Calculated properties

GGA-PBEsol predicts that Rh on a lattice site in diamond cubic silicon (#227) (charge state +1) (remark: from a small supercell, whose images affect the defect strongly) has a d_Rh–Si (4 nearest Si) of 2.32 angstrom and a k_stretch(Rh–Si) for the 4 nearest Si atoms of 8.4 eV/Å². r²SCAN predicts that an oxygen vacancy in an O-rich W(110)/a-HfO2/W(110) stack (6.2 additional O per nm²) (amorphous HfO2 region, 9.6 Å away from the last atomic plane of the electrode at interface 1, bonded to 3×Hf, 8.8×10¹³ cm⁻²) (remark: one site in one model; only metastable here) has a defect charge state with EF aligned to the electrode Fermi level of 0.00 e, an electrons donated by the defect to the electrode (Bader) of 0.02 and a shortest distance across the vacancy, Hf-Hf of 3.29 angstrom. r²SCAN+rVV10 gives TeEt2 adsorbed on α-cristobalite SiO2(101) with 4.9 single silanols per nm² (molecularly adsorbed at 0.61 per nm²) a sum of the net atomic Bader charges over the adsorbate of 0.09 e and a vacuum-level change caused by the adsorbate of -0.09 eV. transition-state theory on rev-vdW-DF2//r²SCAN+rVV10 gives methylsilane adsorbed on a-Al2O3 slab with 7.2 surface OH per nm² (1.11 nm² surface unit cell, gas-phase pressure of 10 Pa) (remark: not checked against measurements; includes a surface proton's move; one patch of a glass that a learned potential made; the slab has a lower form) a base-10 logarithm of the equilibrium fractional coverage of the intact adsorbate at 250 °C, without reactions of -8.0. r²SCAN ΔSCF on r²SCAN+rVV10 geometries gives a Ru atom (in C8H10O2Ru; bonded to 6 C, and to 2 Ru of the surface) of the adsorbed product of the step Ru(dmbd)(CO)3 → Ru(dmbd)(CO)2* + CO* (dmbd = 2,3-dimethylbutadiene) on bare Ru(0001) (coverage 0.99 per nm²) (remark: its lab check passed, but had no case like this; the product may have lower forms; less sure for a transition metal in a compound) a Ru 3d5/2 core-electron binding energy (CEBE) from EF on a scale anchored to one measured line of 280.09 eV, a Ru 3d5/2 core-level shift with respect to the substrate line of 0.10 eV, an initial-state Ru 3d5/2 chemical shift referenced to the substrate signal of -0.23 eV and a final-state relaxation term in BE(Ru 3d5/2) − BE(substrate Ru 3d5/2) of 0.33 eV. r²SCAN-D4//ωB97X-D3(BJ) gives the gas-phase electron-impact dissociative ionization e + HfF(OH)3 → Hf(OH)3⁺ + F + 2e (remark: not checked against measurements) a thermochemical reaction threshold ΔE(0 K) of 13.34 eV. HISS gives oxygen vacancy near the a-SiO2/a-InGaZnO4 interface (2.2 Å into the amorphous InGaZnO4 from interface 2, total charge 0, reaction: the O vacancy + H2 → 2 H on its cations) (remark: one path at one site in one model; not checked against measurements) an energy of the initial state with respect to the neutral site plus free H2 of 0.65 eV and an energy at the top of the minimum-energy path relative to the unreacted neutral site and isolated H2 of 1.58 eV. B3LYP-D4/C-PCM gives the third transition state in the aqueous cleavage of the Ge-Si bond of Ge(SiH3)(OH)2-SiH3 (a cluster model of SiGe) by HF with H3O⁺ (3 further explicit waters, etchant at 1 mol/L, its parts already together, associative path; at this point: 2 H transfers) a Ge(central)–Si(leaving) bond length of 4.066 angstrom and an imaginary frequency magnitude of 714 1/cm. harmonic transition-state theory on rev-vdW-DF2 gives the reaction star-C4* → CCC* + C* on Al/Sc-terminated Al3Sc(111) (star-C4: three bare carbon atoms around a fourth) (remark: this method missed its lab check on barriers) a log10 kf(200 °C) in s⁻¹ of -6.6, a log10 kf(300 °C) in s⁻¹ of -3.1 and a log10 kf(400 °C) in s⁻¹ of -0.6. r²SCAN gives indium phosphide (#216) (constant hydrostatic P = 8 GPa, tension ∥ [100], other σij relaxed, σ and ε referenced to the state under P alone) (remark: past the first instability in r2SCAN) a lateral strain in the [010] direction at 20% elongation of -6.6 %, a lateral strain in the [010] direction at 22.5% elongation of -7.1 %, a lateral strain in the [010] direction at 25% elongation of -7.7 %, a lateral strain in the [010] direction at 27.5% elongation of -8.3 %, a lateral strain in the [010] direction at 30% elongation of -9.1 % and a lateral strain in the [010] direction at 32.5% elongation of -10.1 %. ωB97M-V//ωB97X-D3(BJ) gives gaseous RhCp(CO)(py) (name: carbonyl(cyclopentadienyl)(pyridine)rhodium) a C(2p) character of the attached electron's orbital at the anion's equilibrium geometry of 69 %, a N(2p) character of the attached electron's orbital at the anion's equilibrium geometry of 26 % and an excess-electron orbital RMS radius (optimised anion) of 2.1 angstrom. PBE0-D3(BJ)//ωB97X-D3(BJ) predicts that dissociative electron capture by gaseous ZrH4 to give ZrH3⁻ and atomic hydrogen (remark: not checked against measurements; a ground state's spin is unsure) has a thermochemical reaction threshold ΔE(0 K) of 2.16 eV.